Simulation summary

Calculations on the etch step (*Si)SiF3 → *SiF + SiF2(g) (SiF2 leaving; once the site has reacted with 2 F2) on F-terminated Si(111) with one F per top-layer Si atom (1.15 nm² slab cell) with r2SCAN+rVV10 (remark: an adsorbed atom starts beneath the surface; the saddle may be that of another motion) yield a ZPE correction to the activation energy of -0.04 eV. Calculations on the etch step (*O)3TiF + H2O(g) → (*O)2TiF(OH)···*OH (H2O adding across the Ti-O back bond; Ti in place of the reacting Si atom) on single-silanol-terminated (101) surface of α-cristobalite SiO₂ with a hydroxyl density of 4.9 nm⁻² (A_cell = 1.63 nm²) with r2SCAN+rVV10 yield a change in zero-point energy from the adsorbed reactant to the transition state of -0.14 eV, a ΔZPE (separated reactants → TS) of -0.02 eV, a zero-point contribution to the adsorption energy of the reactant of 0.12 eV and a ZPE(product) − ZPE(separated reactants) of 0.08 eV. Calculations on the reaction Si3H8(g) + H* → SiH3* + Si2H6(g) (exchange with a surface group; the molecule's Si atom gives one of its own H atoms to the leaving group, and takes the surface's) at a surface Ge atom next to Si on hydrogen-covered silicon (001) 2×1 surface (in-plane supercell area 2.36 nm²) with r2SCAN+rVV10 yield a difference in zero-point energy between the transition state and the adsorbed state of -0.06 eV, a ZPE(TS) − ZPE(separated reactants) of -0.03 eV, a ZPE contribution to the adsorption energy of the precursor state before reaction of 0.04 eV and a ΔZPE of reaction (separated reactants → separated products) of 0.00 eV.